Calculated properties

| formula | space group | system | functional | remark | result |
|---|---|---|---|---|---|
| a-SiO₂ (4.1 OH/nm²) | - | band of the O-H stretch of hydrogen-bonded OH bonded to Si (one mode per cell) at the reacting site after the step O-H* + O-HfCl3* → (O)2HfCl2* + HCl (earlier: HfCl4 binds at O-H and loses Cl as HCl), 1.5 nm² cell | PBEsol | not checked against measurements; one small patch, and a learned potential made the glass; the product may have lower forms | out-of-plane IR intensity per cell 1.6 km/mol |
| aluminum nitride (AlN) | P6₃mc | ordered alloy formed by replacing 1 out of every 8 Al atoms with Ga, wurtzite structure, neutral Al7GaN8 cell of symmetry P3m1, in shear on (10-10) along [-12-10], other stresses relaxed | r2SCAN | not checked against measurements; earlier instabilities weren't tested | theoretical strength in shear τth (first local maximum of the Cauchy stress) 20.2 GPa; engineering shear strain γm corresponding to the stress maximum 24.5 %; change in ideal shear strength relative to the pure host 1.2 % |
| N(CH₃)₃(ads) on Cu(111) | - | - | optB88-vdW//rev-vdW-DF2 | the same calculation in rev-vdW-DF2 missed its lab check | energy of adsorption (negative = exothermic) -0.92 eV; E_f [CH₄(g)/NH₃(g)/H₂(g) reference] 1.69 eV |
| orthorhombic (Pca2_1) Hf₀.₅Zr₀.₅O₂(001) ferroelectric capacitor with Mo(110) electrodes at zero bias | - | 8 cation planes thick, ordered alloy, bcc Mo strained to fit the film, abrupt single-domain model, polarization counted from cubic fluorite, polarized from bottom to top, with one O vacancy in the outermost layer at the top interface, one per 79 Å², neutral cell | RPBE on r2SCAN+rVV10 geometries | not checked against measurements | formation energy of a vacancy with respect to O₂ at 0 K, without correction 3.62 eV |
| H:Si₀.₅Ge₀.₅(100)-2×1 with both atoms of every dimer singly H-terminated | - | band of the Ge-H stretch of GeH bonded to Ge and two Si (one mode per cell) at the reacting site before the step Si-H* + HfCl4 → Si-HfCl3* + HCl, 1.2 nm² cell | rev-vdW-DF2 | one random arrangement of the alloy | average interatomic distance in the bonds that stretch 1.554 Å |
| diamond-cubic germanium | Fd3̄m | Se_Ge center, with the pure elements as reservoirs | r2SCAN with HSE06 band edges | an unsure finite-size correction; not checked against measurements | formation energy (EF = Eg/2) 1.43 eV; thermodynamically stable charge state at EF = E_VBM + Eg/2 1 e |
| isolated Ir adatom on the bare GaN(101̄0) surface | - | - | transition-state theory on rev-vdW-DF2 with r2SCAN+rVV10's prefactor | the same calculation in r2SCAN+rVV10 missed its lab check on barriers; assumes that the spin changes freely along the path | surface-diffusion hop rate per path, second-lowest-barrier direction, 25 °C 2.5e-17 s⁻¹; surface-diffusion hop rate per path, second-lowest-barrier direction, 100 °C 1.8e-11 s⁻¹; surface-diffusion hop rate per path, second-lowest-barrier direction, 250 °C 8.7e-05 s⁻¹; surface-diffusion hop rate per path, second-lowest-barrier direction, 400 °C 0.44 s⁻¹ |
| cyclic CH₂CH₂CH₂CHCH adsorbed on the Si-terminated TiSi(210) surface (lattice parameters b < c < a) | - | - | r2SCAN+rVV10//rev-vdW-DF2 | the same calculation in rev-vdW-DF2 missed its lab check on binding energies | harmonic Gibbs free energy of adsorption at 10 Pa and 200 °C 0.38 eV; harmonic Gibbs free energy of adsorption at 10 Pa and 300 °C 0.63 eV; harmonic Gibbs free energy of adsorption at 10 Pa and 400 °C 0.88 eV |
| Ga_Al in CoAl(110) (Al/Co-terminated, site depth 2.1 Å) | - | - | rev-vdW-DF2 | run without spin, though it may be magnetic | height of the gallium atom over the uppermost atoms of the pristine surface -2.13 Å; Ga offset from the lattice site 0.01 Å; Ga–Co NN distance 2.38 Å; Ga–Al NN distance 2.84 Å; net charge on gallium (Bader partitioning) 0.19 e; maximum host-atom displacement Δr_max 0.03 Å |
| interstitial H near the interface of SiO2 on the polar faces of 4H-SiC | - | 1.5 Å into the amorphous SiO2 from interface 2, the C face, (000-1), of 4H-SiC against SiO2, bonded to 2 O at charge +1, bonded to 1 O at charge -1 | HSE06 | one site in one model; the H stays a proton, with its electrons on the stack's own atoms; its depth differs with its charge | net spin moment, q = -1 0.00 Bohr magnetons; shortest bond length of the H atom, to O, charge state -1 0.956 Å; net atomic charge on the H atom from IAO population analysis, charge state -1 0.39 e |
| Si dangling bond (backed by two Si and one O) with added Cl near the interface of La-doped HfO2/SiO2 on Si(001) | - | 0.4 Å into the Si from interface 4, the lower (001) face of Si against SiO2 | r2SCAN | one site in one model; the site was built around H, so may be tight; a lower structure may be missing; not checked against measurements | chlorine binding energy (positive when bound, relative to the free atom) for a charge-conserving reaction at q = 0 4.47 eV; Cl detachment energy to a free atom (electron chemical potential at the Si valence band top, positive if bound) 4.47 eV; energy gained on binding a free chlorine atom when the Fermi level lies at silicon mid-gap 4.47 eV; Eb vs. free Cl atom (EF = EC of Si, positive if bound) 4.47 eV |
| gaseous PdO(OH) | - | name: hydroxooxopalladium | ωB97M-V//ωB97X-D3(BJ) | not checked against measurements | electron affinity (vertical) 2.61 eV; electron affinity (adiabatic) 2.70 eV; first VDE of the corresponding monoanion 2.78 eV |
| gaseous AuMe3(C2H4) | - | - | PBE0-D3(BJ) | - | d_min(Au-C), central atom to ligand 2.049 Å; max. Au-C bond length (central atom to ligand) 2.294 Å; intrinsic atomic orbital charge on the central Au 1.01 e; q_Bader(Au), central atom 0.41 e |
| an antiparallel bilayer of ZrSe2 sliding from AbC AcB to AbC BaC stacking | - | at -4% biaxial strain, sites lettered from the bottom, anions in capitals | rev-vdW-DF2 | not checked against measurements; rough, as the gap is nearly or fully closed; sensitive to the choice of valence shells | FK-model line energy of a shear stacking boundary 0.611 eV/nm; tensile domain wall energy (Frenkel-Kontorova model) 1.025 eV/nm; tensile DW width (FK model) 7.20 nm |
| Sr₃Al₂Ge₂ | Immm | r2SCAN structure, axes a < b < c | HSE06 | - | ρ₀λ product along a (constant mean free path approximation) 26.2 ×10⁻¹⁶ Ω m²; b-axis ρ₀λ figure of merit in the constant-mean-free-path approximation 36.5 ×10⁻¹⁶ Ω m²; resistivity–mean free path product for transport along c, constant-λ approximation 433 ×10⁻¹⁶ Ω m²; resistivity scaling figure of merit ρλ (constant-λ approximation, from orientation-averaged σ) 44.2 ×10⁻¹⁶ Ω m² |
| zinc-blende InP | F-43m | Ag on In's site, charge -2, no free-carrier scattering, 1e20 defects/cm³ | r2SCAN + T-matrix and Boltzmann transport | this method missed its lab check on dopants that give free carriers; the defect's scattering is probably a little low; the change in the bonds probably reaches beyond the atoms calculated | loss of lattice thermal conductivity (LTC) at room temperature 52 %; excess thermal resistivity at room temperature 17 m K/kW |
| reduced-density amorphous InGaZnO₄ (ρ = 5.24 g cm⁻³) | - | O atom (bonded to 2 In, 1 Ga and 1 Zn; to 2 In and 2 Zn without the defect; 2.20 Å from the defect) at an O vacancy (charge 0; the missing O was bonded to 2 In and 1 Ga; nearest metals In at 1.7 Å, In at 1.8 Å, Ga at 2.2 Å, Ga at 2.9 Å and In at 3.4 Å) | r2SCAN | such values missed their lab check; a learned potential made the glass | electric quadrupole coupling constant C_Q of the O-17 nucleus -2.38 MHz; EFG asymmetry parameter η 0.83 |
| tantalum (Ta) | Im3̄m | Hᵢ migration, no tunneling, under 1 bar of H2, as if the solution stayed dilute and no compound formed | RPBE + harmonic transition-state theory on rescaled r2SCAN geometries and vibrations | the same calculation in r2SCAN missed its lab check on activation energies; beyond the dilute limit, so only a formal value | log10 P (permeability in atoms/m/s, T = 100 °C) 19.8; log10 P (permeability in atoms/m/s, T = 400 °C) 19.5; log10 P (permeability in atoms/m/s, T = 800 °C) 19.4 |
| fcc Cu(111) / bcc W(110) junction | - | listed from the bottom up, matched at 9:7 surface cells, strained by up to 1.3%, each crystal's close-packed rows turned from the last one's by 7° | PBEsol | the same calculation in r2SCAN missed its lab check; an idealized interface | Wa for W over Cu 4.06 J/m² |
| the gas-phase dissociative electron attachment e⁻ + OSiMe3 → Si(O)Me2⁻ + CH3 | - | parent molecule: trimethylsiloxyl radical | ωB97M-V//ωB97X-D3(BJ) | not checked against measurements | 0 K thermochemical limit for the reaction 0.87 eV |
| SiH₃/Ru(0001) | - | 1.02 nm² cell | r2SCAN+rVV10//rev-vdW-DF2 | - | E_f per adsorbate at 1.0 nm⁻² (average, referenced to SiH₄(g) and H₂(g)) -2.98 eV; E_f per adsorbate at 5.9 nm⁻² (average, referenced to SiH₄(g) and H₂(g)) -2.68 eV; E_f per adsorbate at 6.9 nm⁻² (average, referenced to SiH₄(g) and H₂(g)) -2.37 eV |
| V₃CP | Cmcm | r2SCAN structure, axes a < c < b | HSE06 + Boltzmann transport with a constant relaxation time | the same calculation in r2SCAN missed its lab check on Hall coefficients for a constant mean free path; so anisotropic that a polycrystal's value can lie far from the mean | ordinary low-field Hall coefficient RH for B ∥ a at 295 K (negative for electrons) -4.52 ×10⁻¹⁰ m³/C; ordinary RH at 295 K (H ∥ b, low-field limit, negative if electron-like) -1.72 ×10⁻¹⁰ m³/C; normal Hall coefficient at 295 K in a weak magnetic field parallel to c (negative for n-type conduction) -1.60 ×10⁻¹⁰ m³/C; ordinary ⟨RH⟩ (295 K, B → 0, orientation average) -2.61 ×10⁻¹⁰ m³/C |
| phosphosilicate glass with one P to eight Si (modelled as Si32P4O74) | - | reaction P-O + HF → P-F + H-O of one molecule with one P-O bond, at one 1.58 Å bond picked for a low transition state, with the attacked P bonded to 4 O, and the leaving O to 2 P at an angle of 132° to the bond | r2SCAN+rVV10 | not checked against measurements; the glass is a bond-switching model; other bonds change too; the molecule is no longer intact at the start | pre-reaction complex (PRC) formation energy from the free gas molecule and the empty glass host -0.42 eV |
| reaction of [Pd(H₂O)₄]²⁺ with C₂H₃O₂⁻ in water to give [Pd(C₂H₃O₂)(H₂O)₃]⁺ and H₂O | - | ligand, in any protonation state: acetate | r2SCAN-D4/SMD//B3LYP-D4 with no outer waters | the same calculation in ωB97M-V/SMD missed its lab check; the method's mean absolute error on like measurements is 8.8 log units | base-10 logarithm of the binding constant K at 25 °C 17.5 |
| initially unpassivated NiAl(110) with nitrogen adsorbed to an areal density of 1.1 atoms/nm² | - | 0.92 nm² cell | r2SCAN+rVV10 | this method missed its lab check on level shifts | work function 4.77 eV; ΔΦ relative to the unmodified surface -0.11 eV |
| free pair of neutral titanium and cesium atoms | - | lowest electronic state found, spin-unrestricted | scalar-relativistic r2SCAN | - | number of spin-up minus spin-down electrons with the atoms 0.8 Å apart 1; number of spin-up minus spin-down electrons with the atoms 0.9 Å apart 1; number of spin-up minus spin-down electrons with the atoms 1 Å apart 3; number of spin-up minus spin-down electrons with the atoms 1.1 Å apart 3; number of spin-up minus spin-down electrons with the atoms 1.2 Å apart 5; number of spin-up minus spin-down electrons with the atoms 1.3 Å apart 5 |
| gas-phase ion-pair dissociation e⁻ + CH₂FCN → CH₂CN⁺ + F⁻ + e⁻ | - | parent molecule: fluoroacetonitrile | B2GP-PLYP-D3(BJ)//ωB97X-D3(BJ) | not checked against measurements | 0 K thermochemical limit for the reaction 10.98 eV |
| clean monoclinic ZrO₂(1̄11) surface | - | surface Zr atom (bonded to 6 O, and to N of the adsorbate; 0.9 Å below the adsorbate-free surface's top heavy atom; one of 3 alike) beside the adsorbed product of the step Hf(NMe2)4 → Hf(NMe2)3* + NMe2*, coverage 0.75 per nm² | PBEsol ΔSCF on r2SCAN+rVV10 geometries | its lab check passed, but had no case like this; the product may have lower forms; less sure for a transition metal in a compound | ΔBE(Zr 3d5/2) vs. the substrate peak -0.14 eV |
| 5-ML WSe₂ with AbA/CaC/AcA/CaC/AbA interlayer registry | - | sites lettered from the bottom, anions in capitals | optB86b-vdW | not checked against measurements | change in average atomic-site electrostatic potential from layer 1 to layer 2 (numbered from the bottom up) 57.6 mV; change in average atomic-site electrostatic potential from layer 2 to layer 3 (numbered from the bottom up) 0.7 mV; change in average atomic-site electrostatic potential from layer 3 to layer 4 (numbered from the bottom up) -0.7 mV; change in average atomic-site electrostatic potential from layer 4 to layer 5 (numbered from the bottom up) -57.6 mV |
| bare W(110) | - | reaction Hf(NMe2)4 → C8H23HfN4* + H* (by C-H scission; Hf(NMe2)4 = tetrakis(dimethylamido)hafnium) at a full inhibitor layer of hexafluoroacetylacetone (enol) (bound by Hhfac → C5HO2F6* + ½ H2; 2.0 per nm²), 1.48 nm² cell | rev-vdW-DF2//r2SCAN+rVV10 | not checked against measurements; a product has no bond to the surface, and might desorb; the inhibitors move aside, over an unknown barrier | energy of the adsorbed products relative to the separated reactants -1.23 eV |
| N vacancy near the interface of Si₃N₄ deposited on the polar faces of GaN | - | 3.9 Å into the GaN from interface 1, the Ga face, (0001), of GaN against Si3N4, at a site bonded to 4 Ga | HSE06 | one site in one model; this method missed its lab check | ΔQ (+3/+1) 7.6 amu^½ Å |
| reaction of adsorbed cyclo[CH(O)CHCHCHCH] with adsorbed O to adsorbed cyclo[CCH(O)CHCHCH] and OH on Rh(211) | - | - | optB88-vdW//rev-vdW-DF2 | the same calculation in rev-vdW-DF2 missed its lab check | ΔE‡ from the separately adsorbed reactants 1.50 eV |